Simulation summary

SCAN+rVV10 predicts that trigonal HfZr3Zn8 (P3m1) has a density of states within about 0.4 eV of the Fermi energy of 0.888 states/eV per atom.